Calculated properties

At the LDA level, Nb₆SnIr (Pm3̄, no. 200) shows an E_f of -0.29 eV atom⁻¹.
According to PBEsol, RbLi₂BiBrCl₅ (P1, no. 1) has a transverse wave speed c_T in a polycrystalline solid of 1.486 km s⁻¹ and a Debye temperature Θ_D from the average sound velocity of 159.1 K.